Simulation summary

| crystal | symmetry | theory | result |
|---|---|---|---|
| MgVO2 | R-3m | r2SCAN+rVV10 | net spin moment 0.00 μ_B/atom |
| K$_2$YScSe$_4$ | R-3m | HSE06 hybrid DFT | calculated energy band gap 2.51 eV |